Computed values

Calculations on the reaction MoO2Cl2 → MoO2Cl* + Cl* at a full inhibitor layer of (diethylamino)trimethylsilane (bound by SiMe3(NEt2) → C4H10N* + SiC3H9*; 1.3 per nm²), less one molecule per cell, on bare Mo(110) (1.54 nm² cell) with rev-vdW-DF2//r2SCAN+rVV10 (remark: not checked against measurements) yield a reaction energy (from the separated reactants to the adsorbed products) of -5.26 eV.
With PBEsol on rescaled r2SCAN geometries (VASP), we obtain for As_Au at the (111) CTB in Au [#225] (relative to the bulk site) (remark: not checked against measurements) a site energy (0.0 Å from the fault's middle, in hexagonal stacking) of -0.050 eV and a site energy (2.4 Å from the fault's middle, in cubic stacking) of -0.046 eV.
With r²SCAN, we obtain for an O atom (bonded to 2 In, 1 Ga and 1 Zn; 3.68 Å from the defect) at interstitial H (charge -1; as H on metal; nearest metals Zn at 1.7 Å, Ga at 1.9 Å, In at 3.0 Å, In at 3.3 Å and Zn at 3.4 Å) in glassy InGaZnO4 (remark: such values missed their lab check; a learned potential made the glass; usually not the lowest form at this charge) a quadrupole coupling C_Q of ¹⁷O of 3.25 MHz and a field-gradient asymmetry η of 0.84.
With r²SCAN, we obtain for titanium segregated at the Cu(001)∥TiN(001) coincidence interface (solute on an Cu site 3.0 Å from the interface, one per 0.83 nm², 13:9 cell match, 33.7° rotation, TiN strain 1.5% and 1.5%) (remark: not checked against measurements; an idealized interface, with no sites tried inside the TiN) a segregation energy from a substitutional site in bulk Cu (negative if bound) of -0.44 eV.
Calculations on the gas-phase reaction Pt(CO)3(NH3) → Pt(CO)2(NH3) + CO with a collision-limit estimate on ωB97M-V//PBE0-D3(BJ) (remark: not checked against measurements) yield a log10 of an upper bound on the high-pressure rate constant in s⁻¹ (200 °C) of 11.9 and a log10 of an upper bound on the high-pressure rate constant in s⁻¹ (300 °C) of 13.0.
With r²SCAN, we obtain for an In atom (bonded to 5 O; 2.70 Å from the defect) at interstitial H (charge -1; as a hydroxyl; nearest metals In at 2.6 Å, Zn at 2.7 Å, In at 2.7 Å, In at 2.7 Å and In at 2.8 Å) in amorphous 2:1:2 indium-gallium-zinc oxide (remark: not checked against measurements; a learned potential made the glass; it may ionize in a larger cell; metals trap two of the electrons, and in HSE06 such forms are almost never as stable as charge +1; includes a lasting rearrangement of the glass; without the cell's charged background, about 0.2 eV higher per unit of positive charge; with the core hole its sign may differ) an initial-state In 1s binding-energy shift (relative to its element's mean in the defect-free film) of -0.34 eV and an initial-state In 1s binding-energy shift (relative to the same atom without the defect) of -0.16 eV.
With HSE06, we obtain for W on N's site in free-standing monolayer h-BN (remark: depends on the cell's size; a lower bound, as the guest's own compounds aren't counted; not checked against measurements) a formation energy when neutral (B-rich, with W from bcc W) of 8.69 eV and a formation energy when neutral (N-rich, with W from bcc W) of 11.36 eV.
With GGA-PBEsol, we obtain for the band of the symmetric C-H stretch of CH2 bonded to two C (one mode per cell) at the reacting site after the step O-H* + Si(nPr)(OMe)3 → O-Si(nPr)(OMe)2* + MeOH on hydroxylated (101) face of α-cristobalite SiO2 with 4.9 OH nm⁻² present as single silanols (in-plane cell area of 1.6 nm²) (remark: such values missed their lab check in r2SCAN+rVV10; the product may have lower forms) a harmonic wavenumber of 2951 cm-1.
With r2SCAN+rVV10, we obtain for 6-atom In nucleus on a Ru(0001) substrate (energetically best mounded or standing shape) (remark: the heaped form may be barely stable, or a saddle) a shortest In-In distance within the cluster of 2.91 Å, a shortest distance to a surface Ru atom of 2.62 Å, a net Bader charge on the cluster of 1.24 e, a net Hirshfeld spin moment on the cluster of 0.0 μB and an adhesion energy against the free cluster frozen in this shape (positive if bound) of 12.44 eV.
Calculations on [Ti(OH)4(H2O)2](aq) (dist. oct., spin mult. 1) with B3LYP-D4/C-PCM with no outer waters yield a O-H bond length of the most positive H of 0.970 Å, a zero-point energy of 260.5 kJ/mol and a coordination number of Ti of 6.
Calculations on a surface Hf atom (bonded to 5 O and F, and to Cl of the adsorbate; 3.2 Å below the adsorbate-free surface's top heavy atom) beside reacted MoO2Cl2 (split into ClMoO2 (on Hf and O) and Cl (on Hf)) on amorphous HfO2 surface with F at an areal density of 6.7 atoms/nm² (surface concentration Γ = 0.84 nm⁻²) with PBEsol ΔSCF on r2SCAN+rVV10 geometries (remark: its lab check passed, but had no case like this; one small patch, and a learned potential made the glass; the surface is metastable, as it has a lower form; its calibration, in a metal, may not carry over; other products may be lower; less sure for a transition metal in a compound) yield a core-level Hf 4f7/2 binding energy (from the vacuum level of the adsorbate-free surface, calibrated to one measured line) of 21.78 eV.
With HSE06 on r2SCAN geometries, we obtain for an In atom (bonded to 6 O; 3.58 Å from the defect) at an O vacancy (charge 0; the missing O was bonded to 3 In; nearest metals In at 1.8 Å, In at 1.9 Å, In at 2.7 Å, Zn at 3.0 Å and Zn at 3.3 Å) in amorphous indium-zinc oxide (1:1 In:Zn) (remark: such values missed their lab check, which had only other elements; a learned potential made the glass) a quadrupole coupling C_Q of ¹¹⁵In of -187 MHz.
With ωB97M(2)//PBE0-D3(BJ), we obtain for the gas-phase reaction SiI3OCH(CH3)2 → CH3CHCH2 + SiI3OH (remark: not checked against measurements) a reaction enthalpy at 298 K of 76.2 kJ/mol.
With PBEsol ΔSCF on r2SCAN+rVV10 geometries, we obtain for a surface Si atom (bonded to Cl and 2 Si, and to O of the adsorbate; 1.9 Å below the adsorbate-free surface's top heavy atom) beside reacted butanal (inserted into a surface Si-Si bond) on Cl-terminated Si(100)-(2×1) (one Cl per dimer atom) (surface concentration Γ = 0.85 nm⁻²) (remark: other products may be lower) a core-level Si 2p3/2 binding energy (from the vacuum level of the adsorbate-free surface, calibrated to one measured line) of 106.30 eV and a core-level Si 2p3/2 binding-energy shift (relative to the substrate's own line) of 1.29 eV.
Calculations on an In atom (bonded to 5 O; to 6 O without the defect; 2.66 Å from the defect) (the lower in coupling of 2 such) at an O vacancy (charge +2; the missing O was bonded to 4 In; nearest metals In at 2.4 Å, Ga at 2.4 Å, In at 2.6 Å, In at 2.7 Å and In at 2.7 Å) in amorphous 3:1:1 indium-gallium-zinc oxide with HSE06 on r2SCAN geometries (remark: such values missed their lab check, which had only other elements; a learned potential made the glass; the structure isn't a minimum in HSE06) yield a quadrupole coupling C_Q of ¹¹⁵In of 157 MHz.
Calculations on Ti(HI)(NH)I* → Ti(NH)I* + HI* on N/Ti-terminated TiN(100) with optB88-vdW//rev-vdW-DF2 (remark: this method puts whole depositions too far uphill) yield a reaction energy (each species adsorbed separately) of 0.28 eV.